{"compound": "La3Pd4Ga4", "space_group": "Immm", "method": "DFT (r2SCAN)", "450 nm reflectance [%]": 51, "550 nm reflectance [%]": 52, "633 nm reflectance [%]": 54, "650 nm reflectance [%]": 55}
{"compound": "Ti3Mo2Pd", "space_group": "P4/mmm", "method": "DFT (r2SCAN)", "size of the Pd NMR quadrupolar coupling C_Q [MHz]": 137, "frequency of the uppermost Pd NQR line [MHz]": 41.2}